When an N atom (in C8H24N4Ta; bonded to 2 C and Ta; one of 2 alike) of the adsorbed product of the step O-H* + Ta(NMe2)5 → O-Ta(NMe2)4* + HNMe2 on hydroxylated monoclinic ZrO2(001), with 7.5 bridging OH per nm² (coverage 0.93 per nm²) is calculated with r2SCAN on r2SCAN+rVV10 geometries (remark: the product may have lower forms), the ground-state Bader charge of N is -1.24 e, the Bader charge of N with the core hole (hole charge included) is -1.18 e, the Bader electrons gained by the adsorbate upon core-hole creation (overestimates the charge transfer) is 0.23 and the range of initial-state N 1s core-level shifts among like atoms (max − min) is 0.09 eV. We ran r2SCAN on r2SCAN+rVV10 geometries on an N atom (in C11H25HfN3; bonded to H, 2 C and Hf; donating an H bond to O) of reacted HfCp(NMe2)3 (turned into C11H25HfN3 (with H2 from the slab, on O)) on hydroxylated β-Ga<sub>2</sub>O<sub>3</sub>(010) at a terminal OH coverage of 5.8 nm⁻² and a bridging OH coverage of 5.8 nm⁻² (adsorbed at an areal density of 0.73/nm²) (remark: other products may be lower) and found that its ground-state Bader charge of N is -1.22 e, its Bader charge of N with the core hole (hole charge included) is -1.23 e and its Bader electrons gained by the adsorbate upon core-hole creation (overestimates the charge transfer) is 0.11.